DFT results

barium fluorogermanate (space group R-3m, No. 166); r2SCAN; G-modulus 28 GPa; Young's modulus (Y) 72 GPa
Mg2VN3 (space group Cc); r2SCAN; G-modulus 109 GPa; Young's modulus (Y) 261 GPa
Ga2SrBr6 (space group R3, No. 146); r2SCAN; G-modulus 3 GPa; Young's modulus (Y) 7 GPa
VCa6O8 (space group Fm-3m, No. 225); r2SCAN; G-modulus 77 GPa; Young's modulus (Y) 189 GPa
Hf2ScN2 (space group Immm, No. 71); PBEsol; G-modulus 114 GPa; Young's modulus (Y) 283 GPa
HfZr2Mn8Al (space group P3m1); r2SCAN; G-modulus 71 GPa; Young's modulus (Y) 164 GPa
rubidium hexafluoroantimonate (space group R-3, No. 148); r2SCAN+rVV10; G-modulus 13 GPa; Young's modulus (Y) 32 GPa
Ga8Cu4Pr (space group I4/mmm, No. 139); r2SCAN; G-modulus 38 GPa; Young's modulus (Y) 101 GPa
Rb2SnAs2 (space group Ibam); r2SCAN+rVV10; G-modulus 7 GPa; Young's modulus (Y) 19 GPa
Co2Ca3O7 (space group Cmc21, No. 36); r2SCAN; G-modulus 70 GPa; Young's modulus (Y) 184 GPa
NbSc5N6 (space group C2/m, No. 12); r2SCAN; G-modulus 178 GPa; Young's modulus (Y) 425 GPa
copper(II) trifluoromethanesulfonate (space group P-1, No. 2); r2SCAN+U+rVV10; G-modulus 12 GPa; Young's modulus (Y) 31 GPa
monoclinic Ni3Ta; r2SCAN; G-modulus 97 GPa; Young's modulus (Y) 257 GPa
HgAg2GeTe2S2 (space group P1, No. 1); r2SCAN; G-modulus 14 GPa; Young's modulus (Y) 38 GPa
Ga7ScCu8O16 (space group C2/m, No. 12); r2SCAN; G-modulus 63 GPa; Young's modulus (Y) 167 GPa
SnInPd3Se2 (space group R-3m, No. 166); r2SCAN+rVV10; G-modulus 24 GPa; Young's modulus (Y) 66 GPa
Ca4AgIn12 (space group Im-3m); r2SCAN; G-modulus 20 GPa; Young's modulus (Y) 52 GPa
RhSm2Ge3 (space group P63/mmc, No. 194); r2SCAN; G-modulus 62 GPa; Young's modulus (Y) 154 GPa
YSrF5 (space group C2/c, No. 15); r2SCAN+rVV10; G-modulus 36 GPa; Young's modulus (Y) 94 GPa
ScMoB2 (space group Amm2); r2SCAN; G-modulus 169 GPa; Young's modulus (Y) 398 GPa
Ca3InN3 (space group P63/m); r2SCAN; G-modulus 52 GPa; Young's modulus (Y) 129 GPa
ordered Mg0.8Zn0.2Se (space group Cmc21, No. 36); r2SCAN; G-modulus 19 GPa; Young's modulus (Y) 51 GPa
V16NSe15 (space group Cm, No. 8); r2SCAN; G-modulus 48 GPa; Young's modulus (Y) 123 GPa
Pd4Ca2Ge3 (space group Cmcm, No. 63); r2SCAN; G-modulus 20 GPa; Young's modulus (Y) 55 GPa